Computed values

Formula	Space group	System	Method	Remark	Eigenvalue of A(³¹P) closest to zero [MHz]	Intermediate-magnitude principal value of the ³¹P hyperfine tensor [MHz]	³¹P A-tensor principal component of greatest magnitude [MHz]
O4 Si1 Zr1	I4₁/amd, #141	point defect P(Si), charge -2, spin 1/2, about C1 symmetry, nucleus: P with 3 O at 1.65 to 1.83 Å and 1 Si at 2.45 Å, part of the defect and with the most spin	HSE06	this charge is never the stable one; the isotropic part lacks core polarization	1607	1632	2173
zinc-blende GaP	F4̄3m, #216	nearest-neighbor Hᵢ–N(P) pair, charge 0, spin 1/2, about C3v symmetry, nucleus: P with 4 Ga at 2.33 to 2.36 Å, 2.33 Å from the atom with the most spin, mean of 3 alike	HSE06	the isotropic part lacks core polarization	44.0	47.4	82.7